Simulation summary

HSE06 gives Ni5Sn (No. 12) a volume per atom of 11.8 A^3/atom.

r2SCAN gives Ga2LaZr2 (No. 69) a volume per atom of 23.7 A^3/atom.

r2SCAN gives CdCu2Se2SnTe2 (No. 42) a volume per atom of 27.3 A^3/atom.

r2SCAN predicts that AlGa3N3P (No. 8) has a volume per atom of 13.2 A^3/atom.

PET-OMat-S (machine-learned potential) gives Al2GaSb3 (No. 31) a volume per atom of 30.2 A^3/atom.

HSE12s predicts that Cu3Ga2Zn (No. 123) has a volume per atom of 13.6 A^3/atom.

r2SCAN gives Ba2S3Sr (No. 71) a volume per atom of 31.3 A^3/atom.

LDA predicts that CaGa2PdZn (No. 119) has a volume per atom of 17.7 A^3/atom.

TPSS predicts that As2CaSi (No. 122) has a volume per atom of 24.1 A^3/atom.

SevenNet-0 (machine-learned potential) gives Ag3NbSe2Te2 (No. 35) a volume per atom of 32.1 A^3/atom.

PBEsol gives Ga5LaNi (No. 123) a volume per atom of 18.2 A^3/atom.

r2SCAN gives Al2Na5 (No. 166) a volume per atom of 26.8 A^3/atom.

HSE06 predicts that CaSe2 (Cmcm) has a volume per atom of 27.1 A^3/atom.

r2SCAN predicts that LaY3Sb2Se2 (Pm) has a volume per atom of 28.1 A^3/atom.

PBEsol gives HgW8 (No. 139) (uniaxial [001] strain of +1.2%) a volume per atom of 16.2 A^3/atom.

r2SCAN+rVV10 gives BiCo4Ga2Nb4Sb (No. 82) a volume per atom of 16.5 A^3/atom.

PBE0 predicts that MoO6W (No. 35) has a volume per atom of 13.9 A^3/atom.

r2SCAN+SOC gives HfInSc2 (No. 123) a volume per atom of 22.7 A^3/atom.

HSE06 gives Ag2Cl6PbSr (No. 148) (uniaxial [1-100] strain of +0.75%) a volume per atom of 30.1 A^3/atom.

PET-OMat-S+D3(BJ) (machine-learned potential) gives YScIn2N4 (Pmm2) (-1% uniaxial strain along [001]) a volume per atom of 12.7 A^3/atom.

optB86b-vdW predicts that C4NbTaTi2 (No. 10) has a volume per atom of 10.7 A^3/atom.

optPBE-vdW predicts that Au3Al (P4/mmm) has a volume per atom of 17.5 A^3/atom.

PET-OMAD-S (machine-learned potential) predicts that AuHg2InTe4 (No. 121) has a volume per atom of 33.7 A^3/atom.

PBEsol predicts that CdO2S2Sr2Zn (No. 8) has a volume per atom of 20.3 A^3/atom.